Computed values

With CAM-B3LYP, we obtain for a neutral silicon self-interstitial in Zn$_2$SnSiAs$_4$ (I-42m, tetragonal) (32 atoms per supercell) (remark: doubtful: the cell, or its vacuum, may be too small for this result) a calculated electronic gap between occupied and empty levels of 0.000 eV.